Computed values

Formula	System	Theory	Remark	Result
reaction Ir(C2H4)2(acac)* → Ir(CH3C(O)CC(CH3)O)(C2H4)2* + H* on Ir(211) precovered with 6.6 CH3 per nm²	1.82 nm² cell, acac: acetylacetonate	harmonic transition-state theory on rev-vdW-DF2	this method missed its lab check on clean surfaces' barriers; the barrier may be far too high, as the path may not begin at the reactant's lowest pose; DFT didn't follow the whole path; may be too fast, as any rise to the separated fragments isn't counted	log10 of the forward rate constant in s⁻¹ at 200 °C -2.6; log10 of the forward rate constant in s⁻¹ at 300 °C -0.1; log10 of the forward rate constant in s⁻¹ at 400 °C 1.7; log10 of the reactive uptake coefficient at 300 °C, excluding site blocking by the layer -12.4
Zn at the coherent twin boundary of a Σ3 (111)[1-10] symmetric tilt bicrystal of fcc Rh	substitutional at Rh site, 5.33 solute atoms/nm²	PBEsol + Landauer transport	the same calculation in r2SCAN missed its lab check on pure metals' clean boundaries; may not be converged	RA_doped − RA_clean 0.329 fΩ m²; specific resistance 0.407 fΩ m²; 1 − T̄ (T̄ = mean electron transmission probability) 47.3 %; area-normalized Landauer conductance 1.161 ×10¹⁵ S/m²
the reaction Al(CH3)F2* → Al(CH3)F* + F* on Pt(111)	-	r2SCAN+rVV10//rev-vdW-DF2	this method puts whole depositions too far uphill; a bond is so stretched that an adsorbate may be little more than its pieces	ΔE_rxn (species adsorbed separately) 1.44 eV
zincblende gallium monoarsenide	As_Ga–H_i, charge 0, spin 1/2, about C3v symmetry, nucleus: As with 3 Ga at 2.45 to 2.46 Å and 1 As at 2.52 Å, with the most spin, mean of 3 alike	HSE06	this charge is never the stable one	arsenic-75 quadrupolar coupling constant CQ 101 MHz; quadrupolar asymmetry parameter ηQ 0.04; site spin magnetisation (Voronoi-cell integration) 0.187 electrons; s-orbital spin population in the atom's PAW sphere 0.007 electrons; integrated p spin density inside the atomic PAW sphere 0.096 electrons
alpha-gallium mononitride	Ca_Ga–V_Ga, N↑ − N↓ equivalent to 2 μB at q = -2 and 1 μB at q = -3	DD-r2SCAN	one charge is never the lowest (negative U); the pair isn't bound at some charges; from an extrapolated curve; such barriers missed their lab check, and real ones can be far lower	classical barrier to hole trapping by the defect in charge state -3, from configuration-coordinate curves 2.07 eV
P-4m2 phase of GaAlAs2 with oxygen substituted for 3.12% of its arsenic atoms (6.8×10²⁰ dopants per cm³)	ordered alloy host, neutral dopants in a periodic supercell, lattice fixed at undoped r2SCAN values, Cs site, without spin-orbit coupling	LAK on r2SCAN geometries	not checked against measurements; another form is close in energy, and other methods may prefer it	shift of the valence band maximum on doping, referenced to the host atomic cores -0.071 eV; remaining spectral weight at the top of the valence band 89 %; O contribution to the valence band maximum 1.0 %; minority-minus-majority spin splitting of the valence band maximum (VBM) 0.016 eV; ΔEC on doping (host-core aligned) -0.016 eV; conduction-band-edge spectral weight after doping 73 %
single rhodium adatom at an A-type step, with its square microfacet, on Au(111)	-	r2SCAN+rVV10	the adatom is metastable, as it's lower once it enters or rearranges the surface	energy change for attachment to the step from the lower terrace, relative to the terrace site -1.079 eV
4H-carborundum	Mg incorporated on the Si sublattice paired with vanadium incorporated on the Si sublattice, 4H polytype, charge -2, C1 symmetry, local vibrational mode: the 2nd highest of 4, mostly of atoms other than the defect's Mg, in a phonon gap	r²SCAN	its lab check passed, but had no case like this	change in harmonic vibrational wavenumber when magnesium-26 replaces magnesium-24 in the defect center -1.6 cm-1